DFT results

Pt4Au5 (I4/mmm); DFT (r2SCAN); shear modulus 37 GPa; Young's modulus 104 GPa
Bi₂ZnB₂O₇ (bismuth zinc oxyborate) (Pba2); DFT (r2SCAN); shear modulus 49 GPa; Young's modulus 127 GPa
Hg₂Cd₂ZnSe₅ (I4̄m2); r²SCAN+rVV10; shear modulus 15 GPa; Young's modulus 42 GPa
CsHgBr2Cl (P4/mmm); r²SCAN+rVV10; shear modulus 13 GPa; Young's modulus 34 GPa
VAs (vanadium arsenide) (P6₃/mmc); r²SCAN+rVV10; shear modulus 82 GPa; Young's modulus 198 GPa
MgZnGa (C2/m); DFT (r2SCAN); shear modulus 22 GPa; Young's modulus 60 GPa
MgB12 (Fm-3m); r²SCAN+rVV10; shear modulus 178 GPa; Young's modulus 416 GPa
GdHg3 (P63/mmc); DFT (r2SCAN); shear modulus 17 GPa; Young's modulus 47 GPa
Ti₆GaSn (P6̄m2); DFT-PBEsol; shear modulus 35 GPa; Young's modulus 97 GPa
Ce2NiRh3 (R-3m); r²SCAN+rVV10; shear modulus 53 GPa; Young's modulus 143 GPa
Cr₃Al₂B₄ (Immm); DFT (r2SCAN); shear modulus 171 GPa; Young's modulus 403 GPa
TaZn₂Al (P4/mmm); DFT (r2SCAN); shear modulus 95 GPa; Young's modulus 233 GPa